First-principles data

* monoclinic YScTa₂O₈ (P2): PBEsol mass per unit volume 7.170 g/cm3, average nearest-neighbor distance 1.964 Å, unit cell dimension a 4.958 Å, b-axis lattice constant 5.642 Å, c 5.173 Å, conventional-cell β 93.47 deg
* monoclinic ScAl₂N₃ (Cc): PBE mass per unit volume 3.344 g/cm3, average nearest-neighbor distance 1.929 Å, unit cell dimension a 9.917 Å, b-axis lattice constant 5.737 Å, c 5.929 Å, conventional-cell β 123.9 deg
* Ge2SnSiO8 (Pmmm): PBEsol mass per unit volume 5.968 g/cm3, average nearest-neighbor distance 1.863 Å, unit cell dimension a 2.923 Å, b-axis lattice constant 6.271 Å, c 6.377 Å, average distance between Si and its 6 nearest neighbours 1.838 Å
* monoclinic RuIrW₂O₁₀ (Cm): PBE mass per unit volume 7.319 g/cm3, average nearest-neighbor distance 1.897 Å, unit cell dimension a 7.916 Å, b-axis lattice constant 7.556 Å, c 6.534 Å, conventional-cell β 107.6 deg
* monoclinic Rb₂N₂O₃Se₂S (Pm): PBEsol mass per unit volume 3.051 g/cm3, average nearest-neighbor distance 1.771 Å, unit cell dimension a 5.665 Å, b-axis lattice constant 6.259 Å, c 6.745 Å, conventional-cell β 96.06 deg
* AlNi (C2/m): PBE mass per unit volume 5.734 g/cm3, average nearest-neighbor distance 2.478 Å, unit cell dimension a 4.622 Å, b-axis lattice constant 7.638 Å, c 4.672 Å, conventional-cell β 115.5 deg [experiment: AlNi (Pm-3m): density = 5.86 g/cm³]
* rhombohedral GaSc₃O₆ (R3): PBEsol mass per unit volume 4.494 g/cm3, average nearest-neighbor distance 2.009 Å, unit cell dimension a 5.245 Å, c 13.99 Å, average distance between Sc and its 6 nearest neighbours 2.119 Å
* hexagonal Hf₆In₅ (P6₃/mmc): PBE mass per unit volume 10.91 g/cm3, average nearest-neighbor distance 3.011 Å, unit cell dimension a 9.808 Å, c 6.012 Å, average distance between Hf and its 11 nearest neighbours 3.134 Å